Computed values

With DFT (r2SCAN), we obtain for orthorhombic CaCu$_{2}$Zn$_{5}$ [Immm] a maximum ρλ over the transport axes of 11.0 ×10⁻¹⁶ Ω m².